Computed values

- Ge4SSe3 [Pm], -0.5% uniaxial strain along [010]: rev-vdW-DF2 (remark: doubtful) hole eff. mass (directional harmonic avg.) 0.492 m_e
- PtNiSi$_2$ (platinum nickel silicide) [Pmn2$_1$, #31], biaxial ε$_∥$ = -0.8%, (001) plane: PET-OMat-S (machine-learned potential) volume per atom 13.7 Å³ per atom